Calculated properties

Compound  Symmetry  Case  Method  Remark  m$_{e}$* [m0]
SnPtSe4  C2/m  -  MS2  -  0.35
Cs2NiCl5  I4mm  -  HSE06  -  2.55
In$_{2}$Al$_{3}$P$_{4}$Sb  R3m, no. 160  -  sX-LDA  -  0.13
Cs$_{4}$Te$_{3}$Se$_{3}$  P1, no. 1  -  PBEsol  -  0.59
ScOCl  Pmmn, no. 59  two-dimensional crystal, 1 ML  HISS  doubtful  1.13
K2AgCoH6  P-3m1  -  r2SCAN+rVV10  -  0.78
Ba$_{4}$N$_{2}$ClI  C2/m, no. 12  -  HSE06  doubtful  0.56
W2Mo3S4Se6  Cm  -  rVV10  doubtful  0.72
GaSe2  P-1  sheet, 1 layer  HSE06+D3  -  0.31
CdHgZn$_{2}$Se$_{4}$  Pm, no. 6  -  mTASK  -  0.14
Rb$_{3}$LuF$_{6}$  C2/m, no. 12  -  HISS  -  0.54
La2PbI2  P-3m1  sheet, 3 layers  HISS+SOC  doubtful: the gap is so narrow that the bands may be inverted  0.25
HgAlSCl  P3m1, no. 156  -  PBEsol  doubtful: it relaxed to a cell whose proportions differ from the given one's by over 8%  0.31
Cs$_{4}$BeAs$_{2}$  R$\bar{3}$m, no. 166  -  PBEsol  -  0.29
CoFCl  P21/m  sheet, 2 layers  rVV10  -  3.96
CsKHgTe  P4$_{2}$22, no. 93  -  r2SCAN  -  0.51
Sc$_{2}$S$_{3}$  P$\bar{3}$m1, no. 164  two-dimensional crystal, 1 ML  HSE06+D3  -  0.72
HfZrS$_{2}$Se$_{2}$  Cm, no. 8  two-dimensional crystal, 2L  rVV10  doubtful  0.49
Sn$_{3}$S$_{4}$Se$_{2}$  R3, no. 146  -  LAK  -  0.44
GaAl$_{4}$As$_{5}$  I$\bar{4}$m2, no. 119  -  LDA  doubtful  0.13
ThOPo  P4/nmm  sheet, 1 layer  r2SCAN+D3(BJ)  -  0.29
In$_{2}$TeSe  Cm, no. 8  two-dimensional crystal, 2L  rVV10  -  0.35
HfS$_{2}$  R$\bar{3}$m, no. 166  two-dimensional crystal, 1 ML  MGGAC  -  0.47
ScGeBiTe$_{4}$  R3m, no. 160  -  MGGAC  -  0.67
Li$_{2}$PtO$_{3}$  C2/m, no. 12  -  r2SCAN+rVV10  -  1.26
NaLi3Ca4Tl4Sn4  P-43m  -  HSE06  doubtful: the gap is so narrow that the bands may be inverted  0.09
HfTiS$_{4}$  C2/m, no. 12  -  rVV10  doubtful: the gap is so narrow that the bands may be inverted  0.54
BaHfSe$_{3}$  Cmcm, no. 63  -  PBEsol  doubtful: the gap is so narrow that the bands may be inverted  0.22
Sc$_{2}$GaAlN$_{4}$  C2/m, no. 12  -  PBEsol  doubtful  0.43
Cu$_{2}$CdGeS$_{4}$  I$\bar{4}$2m, no. 121  -  SG4  -  0.09
NaLi$_{3}$NpO$_{5}$  Cm, no. 8  -  HISS  doubtful  3.94
Sc$_{2}$O$_{2}$ClBr  Pmm2, no. 25  two-dimensional crystal, 1 ML  HSE06+D3  -  1.13